First-principles data

With optB86b-vdW, we obtain for a bilayer of H-MoSeTe (Se-Mo-Te from the bottom) on H-MoSeTe (Te-Mo-Se from the bottom) in AbA AbA stacking (sites lettered from the bottom, anions in capitals) (remark: not checked against measurements; sensitive to the choice of valence shells) a ΔE relative to AbA BcB stacking of 89.26 meV per unit cell and a distance from the top atomic plane of the lower layer to the bottom atomic plane of the upper layer of 3.761 angstrom.